With ωB97X-D3(BJ), we obtain for gaseous SnH(NH2)3 (name: triamidohydridotin) a Hirshfeld charge on Sn of 0.61 e, a q$_{Hirshfeld}$(terminal H on central Sn) of -0.09 e and a net charge of each amido ligand from Hirshfeld population analysis of -0.18 e.
Calculations on gaseous SnClBr2⁺ (singlet, cation of: dibromochlorotin) with ωB97X-D3(BJ) yield a Hirshfeld charge on Sn of 0.77 e, a Hirshfeld charge on Cl of 0.01 e and a per-atom Br Hirshfeld charge of 0.11 e.
With ωB97X-D3(BJ), we obtain for gaseous SnMe(CF3)⁺ (doublet, cation of: methyl(trifluoromethyl)tin) a Hirshfeld charge on Sn of 0.85 e, a Hirshfeld charge on the CH₃ ligand of 0.10 e, a total Hirshfeld charge of the CF₃ fragment of 0.05 e, a Hirshfeld spin density on Sn of 0.57, a Hirshfeld spin population ρ$_{s}$(CH₃) of 0.17 and a Hirshfeld α − β electron population of the CF₃ ligand of 0.26.
Calculations on gaseous SnF4(thf) (name: tetrafluoro(tetrahydrofuran)tin) with ωB97X-D3(BJ) yield a Hirshfeld charge on Sn of 0.82 e, a per-atom F Hirshfeld charge of -0.29 e and a Hirshfeld charge on the tetrahydrofuran ligand of 0.31 e.
Calculations on gaseous SnCl3(acac) (name: (acetylacetonato)trichlorotin) with ωB97X-D3(BJ) yield a Hirshfeld charge on Sn of 0.60 e, a lowest Cl Hirshfeld atomic charge of -0.22 e, a most positive stockholder (Hirshfeld) charge of any Cl atom of -0.18 e and a net Hirshfeld charge on the acetylacetonato ligand of 0.00 e.
Calculations on gaseous SnMe2I2 (name: diiododimethyltin) with ωB97X-D3(BJ) yield a Hirshfeld charge on Sn of 0.43 e, a charge per CH3 ligand (Hirshfeld) of -0.07 e and a per-atom I Hirshfeld charge of -0.15 e.
Calculations on gaseous SnOBr (name: bromooxotin) with ωB97X-D3(BJ) yield a Hirshfeld charge on Sn of 0.47 e, a Hirshfeld charge on O of -0.27 e, a Hirshfeld charge on Br of -0.20 e, a Hirshfeld spin density on Sn of 0.02, a Hirshfeld spin density on O of 0.93 and a Hirshfeld spin density on Br of 0.06.
Calculations on gaseous SnMe3(NC4H8) (name: trimethyl(pyrrolidino)tin) with ωB97X-D3(BJ) yield a Hirshfeld charge on Sn of 0.56 e, a min. Hirshfeld charge per Me ligand of -0.13 e, a maximum Hirshfeld charge on a single methyl ligand of -0.11 e and a Hirshfeld charge on the pyrrolidino ligand of -0.20 e.